Computed values

DFT-r2SCAN gives As_P in zincblende BP (neutral charge state) an As–B distance to the 4 nearest B neighbors of 2.04 Å and a spring constant along the As–B axis for each of the 4 nearest B atoms of 9.6 eV/Å².